DFT results

Compound & Symmetry & Theory & Remark & Energy of mixing ΔE$_{mix}$ (reference states: Ba$_{2}$MgB$_{2}$O$_{6}$ and Ba$_{2}$MgAl$_{2}$O$_{6}$, both in space group R$\bar{3}$m) [meV/atom] \\
\hline
AlMgBa$_{2}$BO$_{6}$ & R3m & DFT-PBEsol & doubtful: the cell and its end members may not have kept one structure & 14.41 \\